According to DFT-PBEsol, wurtzite Al0.67Sc0.33N alloyed with Zn at 8.33% of the metal sites and O at 8.33% of the non-metal sites (fully relaxed, single Al28Sc16Zn4N44O4 SQS, single domain) (remark: not checked against measurements) has a C11 of 284 GPa, a C12 of 153 GPa, a C13 of 127 GPa, a C33 of 164 GPa and a C44 of 94 GPa. According to TASK, a V_Si defect near SiO2-covered Si(001) (model 3) (0.6 Å on the Si side of interface 2, site with 2 O and 2 Si bonded neighbours) (remark: one site in one model; a metastable level in HSE06; includes a wider rearrangement of the stack; not converged with the cell's size; the same calculation in HSE06 missed its lab check) has a Fermi energy relative to the Si VBM at which charge states -1 and -2 are equally stable of 0.88 eV. According to ωB97M-V/SMD//B3LYP-D4, the first transition state in the aqueous cleavage of the Si-N bond of SiH(OH)2-NHSiH3 (a cluster model of silicon nitride) by F⁻ (3 further explicit waters, etchant at 1 mol/L, associative path; at this point: Si-F forms) has a Si-N WBO (bond to leaving group) of 0.78, a partial charge on the central Si from IAO population analysis of 1.64 e, an IAO charge q(N) of the leaving atom of -1.20 e and a Wiberg bond index (WBI) for the incipient Si–F bond of 0.13. At the RPBE//rev-vdW-DF2 level, C2H5-precovered Ru(10-15) (5.9 C2H5 per nm²) with adsorbed O2 (periodic surface cell of 1.35 square nanometres) (remark: the same calculation in rev-vdW-DF2 missed its lab check on clean surfaces; it may split as it lands; an adsorbed state may be short-lived; the layer has a lower arrangement that the search missed; the search may have missed a lower arrangement of the layer) shows an adsorption energy difference from the bare surface (positive if weaker) of 1.26 eV.